1. diiron arsenide (Fe$_2$As) in F$\bar{4}$3m, cubic: r2SCAN ΔH$_f$ 0.05 eV/atom
2. Cs$_3$TlBi$_2$ in Ibam, orthorhombic: r²SCAN+rVV10 ΔH$_f$ -0.45 eV/atom
3. Rb$_3$Tl$_3$HgCl$_8$ in R$\bar{3}$m, rhombohedral: r²SCAN+rVV10 ΔH$_f$ -1.54 eV/atom
4. Li$_4$ScF$_7$ in F$\bar{4}$3m, cubic: r2SCAN ΔH$_f$ -3.52 eV/atom
5. Ni$_2$Rh$_4$GaAl in P4/mmm, tetragonal: r2SCAN ΔH$_f$ -0.49 eV/atom
6. cubic perovskite lead hafnium oxide: r2SCAN ΔH$_f$ -2.72 eV/atom
7. Nb2CrRu in P4/mmm: r2SCAN ΔH$_f$ -0.16 eV/atom
8. C$_{32}$H$_{26}$F$_{10}$N$_2$O$_4$ in P$\bar{1}$, triclinic: r²SCAN+rVV10 ΔH$_f$ -0.42 eV/atom
9. Yb$_2$Fe$_{17}$ in P6$_3$/mmc, hexagonal: r2SCAN ΔH$_f$ 0.06 eV/atom
10. K$_2$CdSeS in P2$_1$/m, monoclinic: r²SCAN+rVV10 ΔH$_f$ -1.13 eV/atom
11. MgZn$_5$Al in Pnma, orthorhombic: r2SCAN ΔH$_f$ -0.03 eV/atom
12. ZrPd$_7$ in Fm$\bar{3}$m, cubic: r2SCAN ΔH$_f$ -0.43 eV/atom